First-principles data

According to transition-state theory on HSE06-D3(BJ)//r2SCAN+rVV10, the reaction C4H12NSi* + H2O → C4H13NOSi + H* at a full inhibitor layer of bis(dimethylamino)dimethylsilane (bound by SiMe2(NMe2)2 + H* → SiC4H12N* + C2H7N; 2.0 per nm²) on amorphous MoO3 with 4.1 OH per nm² (a model of molybdenum's native oxide) (1.46 nm² cell, gas at 10 Pa) (remark: r2SCAN+rVV10 missed its lab check on layers' densities and losses; from a constrained structure, not a true saddle; one patch of a glass that a learned potential made; with estimated vibrations) has a log10 of the net rate per site in s⁻¹ at 150 °C, for this reaction in the absence of competing ones of -4.9, a log10 of the net rate per site in s⁻¹ at 250 °C, for this reaction in the absence of competing ones of -2.7, a log10 of the net rate per site in s⁻¹ at 350 °C, for this reaction in the absence of competing ones of -1.2 and a log10 of the net rate per site in s⁻¹ at 450 °C, for this reaction in the absence of competing ones of -0.1. At the transition-state theory on rev-vdW-DF2//r2SCAN+rVV10 level, the reaction Co(CO)3(NO) → O* + C3CoNO3* on clean (100) surface of TiN (A = 1.16 nm², P = 10 Pa) (remark: this method missed its lab check on sticking probabilities; its electronic state is in doubt; other bonds change too; the adsorbed molecule has a nearly broken bond) shows a log10 of the net rate per site in s⁻¹ at 150 °C, for this reaction in the absence of competing ones of 4.3, a log10 of the net rate per site in s⁻¹ at 250 °C, for this reaction in the absence of competing ones of 4.2, a log10 of the net rate per site in s⁻¹ at 350 °C, for this reaction in the absence of competing ones of 4.2 and a log10 of the net rate per site in s⁻¹ at 450 °C, for this reaction in the absence of competing ones of 2.7. At the optB88-vdW//r2SCAN+rVV10 level, the reaction [C6H5N]H* + HfCl4 → [C6H5N]HfCl3* + HCl at a full inhibitor layer of aniline (bound by aniline → C6H6N* + ½ H2; 2.4 per nm²) on clean Ta(110) surface (in-plane cell area 1.23 nm²) (remark: not checked against measurements) shows a transition-state energy referenced to the reactants at infinite separation of 0.37 eV, a surface reaction barrier starting from the adsorbed state of 1.28 eV and a reaction energy between isolated reactants and isolated products of -0.24 eV. According to HSE06-D3(BJ)//r2SCAN+rVV10, the reaction Ru(cymene)(chd·H)* + H2 → RuH(cymene)(chd·H)* + H* (with that H on an atom that held the fragment) on amorphous Si3N4 with 4.3 NH2 and 4.3 NH per nm², carrying the product of N-H* + Ru(cymene)(chd) → N-Ru(cymene)(chd·H)* (in-plane cell area 1.16 nm²) (remark: not checked against measurements; its edge-sharing tetrahedra may be unusually reactive; one patch of a glass that a learned potential made; the reference surface relaxed to a lower form; the slab has a lower form; the surface rearranged as it relaxed) has a ΔE_rxn (separated reactants → adsorbed products) of 0.01 eV. According to transition-state theory on ωB97M-V//r2SCAN+rVV10, the reaction Co(C5H5)* + H2 → CoH(C5H5)* + H* (with that H on an atom that held the fragment) on amorphous Al₂O₃ (7.2 OH per nm²) after chemisorption of CoCp2 as O-Co(C₅H₅)* at O-H* sites with release of CpH (A = 1.11 nm², P = 10 Pa) (remark: not checked against measurements; includes a rearrangement of the surface; one patch of a glass that a learned potential made; the precursor's own reaction is doubtful; the reference surface isn't in its lowest form; the slab has a lower form; with estimated vibrations) has a log10 of the surface reaction rate constant relative to the adsorbed state, k in s⁻¹, T = 250 °C of 9.2. At the transition-state theory on r2SCAN+rVV10 level, HfCl4 adsorbed on a full inhibitor layer of imidazole (bound by imidazole → C3H3N2* + ½ H2; 4.4 per nm²) on clean Ru(0001) surface (A = 1.57 nm², P = 10 Pa) (remark: not checked against measurements; with estimated vibrations) shows a log10 θ_mol,eq (fractional, non-reactive) at 250 °C of 0.0. According to r2SCAN+rVV10, the reaction Ru(acac)2(CO)2 → Ru(acac)(CO)2* + acac* (Ru(acac)2(CO)2 = bis(acetylacetonato)dicarbonylruthenium) on clean Cu(111) surface (in-plane cell area 1.48 nm²) (remark: not checked against measurements) has a reaction energy before product desorption, relative to the separated reactants, with the surface annealed of -2.13 eV. At the transition-state theory on optB88-vdW//r2SCAN+rVV10 level, the reaction O-H* + HfCl4 → O-HfCl3* + HCl at a full inhibitor layer of benzoic acid (bound by PhCOOH + OH* → C7H5O2* + H2O; 3.4 per nm²) on a-SiO₂ (4.1 OH/nm²) (A = 1.45 nm², P = 10 Pa) (remark: not checked against measurements; one patch of a glass that a learned potential made; the slab has a lower form; with estimated vibrations) shows a log10 of the surface reaction rate constant relative to the adsorbed state, k in s⁻¹, T = 250 °C of -4.6. At the transition-state theory on optB88-vdW//r2SCAN+rVV10 level, the reaction [C2H5O]* + MoCl5 → Cl* + [C2H5O]MoCl4 at a full inhibitor layer of ethanol (bound by EtOH + OH* → C2H5O* + H2O; 4.5 per nm²), less one molecule per cell, on hydroxylated monoclinic ZrO₂(-111) with 4.5 bridging OH nm⁻² (A = 1.33 nm², P = 10 Pa) (remark: not checked against measurements; no saddle was found; the products lie above the transition state; with estimated vibrations) shows a log10 of the fraction of impinging molecules that react at 400 °C of 0.0. According to transition-state theory on rev-vdW-DF2//r2SCAN+rVV10, the reaction Ru(tmm)(CO)3 → Ru(tmm)(CO)2* + CO (Ru(tmm)(CO)3 = tricarbonyl(trimethylenemethane)ruthenium) on chlorinated monoclinic HfO₂(-111) slab with a terminal Cl density of 2.3 nm⁻² and a bridging Cl density of 6.9 nm⁻² (A = 1.31 nm², P = 10 Pa) (remark: not checked against measurements; includes the strain of a crowded layer) has an E_a for desorption of the gaseous product (Arrhenius, 250 °C) of 0.10 eV and a log10 k_des (k_des in s⁻¹) for the gaseous product at 250 °C of 12.9. At the transition-state theory on HSE06-D3(BJ)//r2SCAN+rVV10 level, MoCl5 adsorbed on a full inhibitor layer of butanethiol (bound by BuSH + OH* → C4H9S* + H2O; 3.1 per nm²), less one molecule per cell, on amorphous Ta2O5 with 4.7 OH per nm² (1.27 nm² cell, gas at 10 Pa) (remark: not checked against measurements; one patch of a glass that a learned potential made; the slab has a lower form; with estimated vibrations) shows a log10 θ_mol,eq (fractional, non-reactive) at 400 °C of -2.2. According to transition-state theory on HSE06-D3(BJ)//r2SCAN+rVV10, the reaction O-H* + Ru(tmm)(CO)3 → O-Ru(CO)3(tmm·H)* (Ru(tmm)(CO)3 = tricarbonyl(trimethylenemethane)ruthenium) at a full inhibitor layer of 3-hexyne (bound by hexyne + H* → C6H11*; 2.8 per nm²), less one molecule per cell, on Co native oxide surface model: wurtzite CoO(0001), 5.7 OH/nm², all bridging (A = 1.40 nm², P = 10 Pa) (remark: not checked against measurements; with estimated vibrations) has a log10 of the surface reaction rate constant relative to the adsorbed state, k in s⁻¹, T = 250 °C of -2.2.